DFT results

1. GeSi7C8 [R3m]: PET-OMat-S+D3(BJ) (machine-learned potential) elastic stiffness constant C<sub>44</sub> 156.0 GPa, Poisson's ratio (Voigt–Reuss–Hill average) 0.170, empirically estimated Vickers hardness 27.52 GPa, longitudinal sound speed in the polycrystalline material 11.25 km/s, polycrystalline transverse sound velocity 7.091 km/s, Θ<sub>D</sub> (elastic) 1062 K
2. tetragonal Rb<sub>2</sub>HgSiSe<sub>4</sub> [I-42m, no. 121]: PET-OMat-S (machine-learned potential) elastic stiffness constant C<sub>44</sub> 3.06 GPa, Poisson's ratio (Voigt–Reuss–Hill average) 0.336, longitudinal sound speed in the polycrystalline material 2.400 km/s, polycrystalline transverse sound velocity 1.193 km/s, Θ<sub>D</sub> (elastic) 126.5 K
3. CoFeSb [P4/nmm]: PET-OMat-S (machine-learned potential) elastic stiffness constant C<sub>44</sub> 43.14 GPa, Poisson's ratio (Voigt–Reuss–Hill average) 0.346, longitudinal sound speed in the polycrystalline material 4.006 km/s, polycrystalline transverse sound velocity 1.942 km/s, Θ<sub>D</sub> (elastic) 261.7 K
4. CsScSeTe [R3m]: PET-OMat-S (machine-learned potential) elastic stiffness constant C<sub>44</sub> 20.71 GPa, Poisson's ratio (Voigt–Reuss–Hill average) 0.251, longitudinal sound speed in the polycrystalline material 3.484 km/s, polycrystalline transverse sound velocity 2.010 km/s, Θ<sub>D</sub> (elastic) 207.0 K
5. tetragonal Sr<sub>2</sub>GaO<sub>4</sub> [I4/mmm, no. 139]: HSE elastic stiffness constant C<sub>44</sub> 9.91 GPa, Poisson's ratio (Voigt–Reuss–Hill average) 0.383, longitudinal sound speed in the polycrystalline material 5.373 km/s, polycrystalline transverse sound velocity 2.341 km/s, Θ<sub>D</sub> (elastic) 329.4 K
6. rhombohedral B<sub>6</sub>Ge [R-3m, no. 166]: PET-OMat-S (machine-learned potential) elastic stiffness constant C<sub>44</sub> 80.85 GPa, Poisson's ratio (Voigt–Reuss–Hill average) 0.227, longitudinal sound speed in the polycrystalline material 9.119 km/s, polycrystalline transverse sound velocity 5.421 km/s, Θ<sub>D</sub> (elastic) 843.3 K
7. K2RbBiF6 [R3]: vdW-DF-cx elastic stiffness constant C<sub>44</sub> 10.29 GPa, highest phonon frequency at q = 0 for the cell used in the calculation 426.1 cm⁻¹, enthalpy of mixing ΔH<sub>mix</sub> from the R3 end members Rb<sub>3</sub>BiF<sub>6</sub> and K<sub>3</sub>BiF<sub>6</sub> 3.314 meV/atom, Poisson's ratio (Voigt–Reuss–Hill average) 0.358, longitudinal sound speed in the polycrystalline material 3.406 km/s, polycrystalline transverse sound velocity 1.600 km/s
8. trigonal Sr<sub>3</sub>Ti<sub>2</sub>SnO<sub>9</sub> [P-3m1, no. 164]: rigid-ion Morse (force field) elastic stiffness constant C<sub>44</sub> 85.93 GPa, Poisson's ratio (Voigt–Reuss–Hill average) 0.260, longitudinal sound speed in the polycrystalline material 7.250 km/s, polycrystalline transverse sound velocity 4.132 km/s, Θ<sub>D</sub> (elastic) 588.9 K